Computed values

scalar-relativistic r2SCAN predicts that an isolated system of one neutral potassium atom and one neutral barium atom (lowest-energy spin-unrestricted solution found) has a ⟨S²⟩ value at R = 3.25 Å of 1.02, a ⟨S²⟩ value at R = 3.5 Å of 1.03 and a ⟨S²⟩ value at R = 3.75 Å of 0.81.
scalar-relativistic r2SCAN gives an isolated system of one neutral phosphorus atom and one neutral copper atom (lowest-energy spin-unrestricted solution found) a ⟨S²⟩ value at R = 1.1 Å of 2.01, a ⟨S²⟩ value at R = 1.2 Å of 2.01, a ⟨S²⟩ value at R = 1.3 Å of 2.01, a ⟨S²⟩ value at R = 1.4 Å of 2.01, a ⟨S²⟩ value at R = 1.5 Å of 2.01 and a ⟨S²⟩ value at R = 1.6 Å of 2.01.
scalar-relativistic r2SCAN gives an isolated system of one neutral rubidium atom and one neutral antimony atom (lowest-energy spin-unrestricted solution found) a ⟨S²⟩ value at R = 0.7 Å of 0.00, a ⟨S²⟩ value at R = 0.8 Å of 0.00, a ⟨S²⟩ value at R = 0.9 Å of 0.00, a ⟨S²⟩ value at R = 1 Å of 0.00, a ⟨S²⟩ value at R = 1.1 Å of 0.00 and a ⟨S²⟩ value at R = 1.2 Å of 0.00.
scalar-relativistic r2SCAN predicts that an isolated system of one neutral chromium atom and one neutral iridium atom (lowest-energy spin-unrestricted solution found) has a ⟨S²⟩ value at R = 0.3 Å of 3.77, a ⟨S²⟩ value at R = 0.35 Å of 3.76, a ⟨S²⟩ value at R = 0.4 Å of 0.76, a ⟨S²⟩ value at R = 0.45 Å of 0.75, a ⟨S²⟩ value at R = 0.5 Å of 3.76 and a ⟨S²⟩ value at R = 0.6 Å of 8.75.
scalar-relativistic r2SCAN gives an isolated pair of neutral Sr and Hg atoms (lowest electronic state found, spin-unrestricted) a ⟨S²⟩ value at R = 0.8 Å of 2.03, a ⟨S²⟩ value at R = 0.9 Å of 2.02, a ⟨S²⟩ value at R = 1 Å of 2.02, a ⟨S²⟩ value at R = 1.1 Å of 2.02, a ⟨S²⟩ value at R = 1.2 Å of 2.01 and a ⟨S²⟩ value at R = 1.3 Å of 2.01.
scalar-relativistic r2SCAN predicts that a single gas-phase pair of neutral He atoms (lowest-energy spin-unrestricted solution found) has a ⟨S²⟩ value at R = 1.2 Å of 0.00, a ⟨S²⟩ value at R = 1.3 Å of 0.00, a ⟨S²⟩ value at R = 1.4 Å of 0.00, a ⟨S²⟩ value at R = 1.5 Å of 0.00, a ⟨S²⟩ value at R = 1.6 Å of 0.00 and a ⟨S²⟩ value at R = 1.8 Å of 0.00.
scalar-relativistic r2SCAN predicts that an isolated pair of neutral Zn and Br atoms (lowest electronic state found, spin-unrestricted) has a ⟨S²⟩ value at R = 2 Å of 0.75 and a ⟨S²⟩ value at R = 2.2 Å of 0.75.
scalar-relativistic r2SCAN gives an isolated pair of neutral B and Mo atoms (lowest electronic state found, spin-unrestricted) a ⟨S²⟩ value at R = 0.4 Å of 0.75, a ⟨S²⟩ value at R = 0.45 Å of 0.75, a ⟨S²⟩ value at R = 0.5 Å of 0.75, a ⟨S²⟩ value at R = 0.6 Å of 0.75, a ⟨S²⟩ value at R = 0.7 Å of 0.75 and a ⟨S²⟩ value at R = 0.8 Å of 0.75.